compound & space group & system & method & remark & result \\
\hline
monoclinic HfO2 & - & interstitial N atom, net spin 1 μB at charge -2 and 0 μB at charge -3 & HISS & one charge is never the lowest (negative U); the same atoms are lower as another defect; this method missed its lab check & ε(2-/3-) − Ev 3.74 eV; Ec − ε(2-/3-) 2.84 eV \\
diamond cubic Si & Fd-3m & vacancy of Si next to interstitial Cl, in its lowest form at each charge & HSE06 & the spin is unsure & ε(+/0) − Ev 0.76 eV; pressure coefficient of ε(+1/0) − EV 9 meV/GPa; d(EC − ET)/dp, +1/0 level -26 meV/GPa \\
wurtzite AlN & P63mc & O on N's site next to Si on Al's site, in its lowest form at each charge & DD-r2SCAN & the pair may not be bound; its two charges lie on unlike sites or axes; not checked against measurements & ε(2+/0) − Ev 4.41 eV; pressure coefficient of ε(+2/0) − EV 16 meV/GPa; d(EC − ET)/dp, +2/0 level 27 meV/GPa \\
beta-N4Si3 & - & interstitial Al atom & DD-RSH-CAM & a lower state may be missing; a charge may not be stable; this method missed its lab check & ε(3+/2+) − Ev 2.11 eV; Ec − ε(3+/2+) 4.77 eV; ε(2+/+) − Ev 2.22 eV; Ec − ε(2+/+) 4.66 eV \\
3C-CSi & - & interstitial Cr atom & DD-RSH-CAM & a lower state may be missing; less sure for a partly filled d or f shell; this method missed its lab check & ε(2+/+) − Ev 0.89 eV; Ec − ε(2+/+) 1.55 eV \\
monoclinic O2Zr & - & Sb-on-Zr substitution & r2SCAN with HSE06 band edges & the host's gap may be too narrow; this method missed its lab check & ε(+/-) − Ev 3.17 eV; Ec − ε(+/-) 2.04 eV \\
B4C & Cm & interstitial N & r2SCAN with HSE06 band edges & a lower state may be missing; the host's gap may be too narrow & ε(0/-) − Ev 1.32 eV; Ec − ε(0/-) 2.47 eV \\
V_Mo–Vac_Se defect complex in free-standing monolayer 2H-MoSe2 & - & - & r2SCAN+rVV10+SOC & such values missed their lab check & ε(+/0) − Ev -0.25 eV; Ec − ε(+/0) 1.71 eV; ε(+1/0) − E_vac -5.73 eV; ε(0/-) − Ev 0.55 eV; Ec − ε(0/-) 0.92 eV; ε(0/-1) − E_vac -4.93 eV \\
sulfur adatom on free-standing single-layer 1T-SnS2 & - & - & r2SCAN+rVV10+SOC & one charge is never the lowest in HSE06 (negative U); such values missed their lab check & ε(2+/+) − Ev 0.30 eV; Ec − ε(2+/+) 1.66 eV; ε(+2/+1) − E_vac -6.81 eV; ε(+/0) − Ev 0.33 eV; Ec − ε(+/0) 1.63 eV; ε(+1/0) − E_vac -6.78 eV \\
Cu_Mo in free-standing monolayer 2H-MoTe2 & - & - & rev-vdW-DF2 & such values missed their lab check & ε(0/-) − Ev 0.67 eV; Ec − ε(0/-) 0.44 eV; ε(0/-1) − E_vac -4.42 eV; ε(-/2-) − Ev 1.31 eV; Ec − ε(-/2-) -0.20 eV; ε(-1/-2) − E_vac -3.77 eV \\
sinoite (N2OSi2) & - & O monovacancy, net spin 1 μB at charge +1 and 0 μB at charge 0 & r²SCAN & one charge is never the lowest (negative U); this method missed its lab check & ε(+/0) − Ev 0.44 eV; Ec − ε(+/0) 5.19 eV \\
Fe on Mo's site beside an adatom of H in free-standing monolayer 2H-MoS2 & - & - & dielectric-dependent range-separated hybrid r2SCAN & such values missed their lab check & ε(2+/+) − Ev -0.10 eV; Ec − ε(2+/+) 2.85 eV; ε(+2/+1) − E_vac -6.76 eV; ε(+/0) − Ev 0.74 eV; Ec − ε(+/0) 2.01 eV; ε(+1/0) − E_vac -5.91 eV \\
α-quartz SiO2 & P3221 & P on O's site, net spin 1 μB at charge +2 and 2 μB at charge +1, in a metastable form at charge +1 & HSE06 & it has rearranged away from the named sites & ε(2+/+) − Ev 2.29 eV; Ec − ε(2+/+) 5.54 eV \\
H-adatom-decorated Re_W in isolated 1L 2H-WSe2 & - & - & rev-vdW-DF2 & the same atoms are lower as another defect; such values missed their lab check & ε(0/-) − Ev 1.88 eV; Ec − ε(0/-) -0.28 eV; ε(0/-1) − E_vac -3.43 eV \\
Al7BN8 & Cm, No. 8 & As-on-B substitution, an ordered alloy & HSE06 & the host's gap may be too narrow & ε(2+/0) − Ev 2.61 eV; Ec − ε(2+/0) 2.45 eV; ε(0/2-) − Ev 3.85 eV; Ec − ε(0/2-) 1.20 eV \\
AlSb & F-43m & interstitial Co & HSE06 & a lower state may be missing; spin-orbit coupling matters here, and is left out; less sure for a partly filled d or f shell; this method missed its lab check & ε(+/0) − Ev 1.29 eV; Ec − ε(+/0) 0.47 eV \\
vacancy of S beside a vacancy of S across the layer in free-standing monolayer 2H-WS2 & - & - & r2SCAN+rVV10 & such values missed their lab check & ε(0/-) − Ev 1.72 eV; Ec − ε(0/-) 0.26 eV; ε(0/-1) − E_vac -4.24 eV \\
ordered Hf0.5Zr0.5O2 & Pc, No. 7 & pair made of an interstitial H atom and an interstitial H atom, an ordered alloy, in its lowest form at each charge & HSE06 & not checked against measurements & ε(0/2-) − Ev 3.99 eV; pressure coefficient of ε(0/-2) − EV 2 meV/GPa; d(EC − ET)/dp, 0/-2 level 9 meV/GPa \\
monoclinic Ga2O3 & - & interstitial C atom, net spin 0 μB at charge 0 and 1 μB at charge -1, in a metastable form at charge 0 & HISS & this method missed its lab check & ε(0/-) − Ev 4.42 eV; Ec − ε(0/-) 0.97 eV \\
rutile O2Sn & P42/mnm, No. 136 & W-on-Sn substitution, net spin 0 μB at charge +2 and 1 μB at charge +1 & DD-r2SCAN & - & ε(2+/+) − Ev 2.45 eV; Ec − ε(2+/+) 1.54 eV \\
alpha-Al2O3 & R-3c & interstitial Ar & HSE06 & the carriers may be the host's own; a lower state may be missing; the guest may have taken a host atom's site; the host's gap may be too narrow; this method missed its lab check & ε(3+/2+) − Ev 1.45 eV; Ec − ε(3+/2+) 6.66 eV; ε(2+/0) − Ev 2.56 eV; Ec − ε(2+/0) 5.55 eV \\
GaN & - & Zr-on-Ga substitution & DD-RSH-CAM + a hydrogenic model with r2SCAN's band mass & less sure for a partly filled d or f shell; this method missed its lab check & ε(+/0) − Ev 3.61 eV; Ec − ε(+/0) 0.03 eV \\
yttrium aluminum garnet (Al5O12Y3) & - & Na-on-Al substitution, on the 16a site with 6 O neighbours at a mean 1.92 Å & r2SCAN with HSE06 band edges + a polaron self-interaction correction & a lower state may be missing; a charge may not be stable; the host's gap may be too narrow; the carriers probably lie mostly on the host's atoms & ε(-/2-) − Ev 1.83 eV; Ec − ε(-/2-) 4.42 eV \\
P on Se's site in free-standing monolayer 1T-HfSe2 & - & - & HSE06 & depends on the cell's size; one charge is never the lowest in HSE06 (negative U); such values missed their lab check & ε(+/0) − Ev 0.24 eV; Ec − ε(+/0) 1.12 eV; ε(+1/0) − E_vac -5.90 eV \\